Computed values

gas-phase dissociation GeH2(tBu) → GeH(tBu) + H | PBE0-D3(BJ)//ωB97X-D3(BJ) (remark: not checked against measurements) | bond cleavage energy at 0 K: 2.43 eV